With PBEsol, we obtain for ZnMgTe2 (P-4m2, no. 115) (+3% biaxial strain in the (001) plane) a relative change in the (001) interplanar spacing of -3.721 %. Calculations on GaAl2BP4 (Pm) (+2% biaxial strain in the (001) plane, other dimensions held) with PBE yield an energy difference ΔE with respect to the unstrained lattice of 8.933 meV atom⁻¹ and an average in-plane stress (σxx + σyy)/2 (tensile > 0) of 3.799 GPa.